Within r²SCAN, LiIrPd3Zn3 in R-3m, rhombohedral is found to have a magnetic moment of 0.00 μB per atom.